{"compound": "Nb4NiInC2", "space_group": "P-6m2", "system": "(11-20) surface, 4.7 Å film", "method": "SG4", "work function [eV]": 3.8}